Computed values

SrGaAlS4 (strontium gallium aluminum sulfide) in P4/nbm
functional: r2SCAN
heat of formation: -1.5 eV per atom

Ta3Nb5Pt2 intermetallic in Amm2
functional: PET-MAD-S 1.6 (machine-learned potential)
G_VRH: 53.60 GPa
modulus of elasticity (Hill average): 144.3 GPa
highest phonon frequency at q = 0 for the cell used in the calculation: 223.0 cm^-1
mixing energy relative to Ta4Pt and Nb4Pt in the Fmmm structure: -5.032 meV per atom
Poisson's ratio (Voigt–Reuss–Hill average): 0.346
longitudinal sound velocity v_l (polycrystalline): 4.143 km/s